{"compound": "orthorhombic MoTlO4", "space_group": "Cmmm", "method": "RPA@r2SCAN", "ΔEf [eV atom⁻¹]": -1.37}
{"compound": "tetragonal OsIn3", "space_group": "P42/mnm", "method": "WC", "remark": "doubtful: it includes the strain energy of another functional's geometry", "ΔEf [eV atom⁻¹]": 0.02}
{"compound": "trigonal GeSn8C3", "space_group": "P3m1", "method": "PET-OMAD-S (machine-learned potential)", "ΔEf [eV atom⁻¹]": 0.56}
{"compound": "hexagonal Zr5Bi4", "space_group": "P63/mcm", "method": "r2SCAN meta-GGA", "ΔEf [eV atom⁻¹]": -0.40}
{"compound": "tetragonal V3Al", "space_group": "P4/mmm", "method": "vdW-DF-cx", "remark": "doubtful: it includes the strain energy of another functional's geometry", "ΔEf [eV atom⁻¹]": -0.11}
{"compound": "tetragonal BaMgNi5P2", "space_group": "P4/mmm", "method": "r2SCAN meta-GGA", "remark": "doubtful: it includes the strain energy of another functional's geometry", "ΔEf [eV atom⁻¹]": -0.59}
{"compound": "monoclinic ZrV2Te4", "space_group": "Cm", "method": "r2SCAN meta-GGA", "ΔEf [eV atom⁻¹]": -0.81}
{"compound": "tetragonal TiV3Cr8", "space_group": "P-4m2", "method": "DFT (PBEsol)", "ΔEf [eV atom⁻¹]": 0.00}
{"compound": "monoclinic Ge2RhSe2Te2", "space_group": "C2/m", "method": "DFT-LDA", "remark": "doubtful: it includes the strain energy of another functional's geometry", "ΔEf [eV atom⁻¹]": -0.25}
{"compound": "hexagonal Hg2NCl", "space_group": "P63/mmc", "method": "PET-MAD-S 1.6 (machine-learned potential)", "ΔEf [eV atom⁻¹]": 0.04}
{"compound": "orthorhombic TaWIrRh5", "space_group": "Amm2", "method": "DFT-LDA", "remark": "doubtful: it includes the strain energy of another functional's geometry", "ΔEf [eV atom⁻¹]": -0.47}
{"compound": "orthorhombic LiCu2TaSeS3", "space_group": "Imm2", "method": "MACE-MPA-0 (machine-learned potential)", "ΔEf [eV atom⁻¹]": -0.78}
{"compound": "Pb3ZnTaNbO9", "space_group": "P3m1", "method": "HSE06 hybrid DFT", "ΔEf [eV atom⁻¹]": -2.02}
{"compound": "tetragonal ordered Ge0.5Sn0.5TiC", "space_group": "I-4m2", "method": "r2SCAN meta-GGA", "ΔEf [eV atom⁻¹]": 0.31}
{"compound": "trigonal Ti3Ru2Cu", "space_group": "P-3m1", "method": "LAK", "remark": "doubtful: it includes the strain energy of another functional's geometry", "ΔEf [eV atom⁻¹]": -0.56}
{"compound": "tetragonal Zr2TiCu3", "space_group": "P4/mmm", "method": "DFT (PBEsol)", "ΔEf [eV atom⁻¹]": -0.10}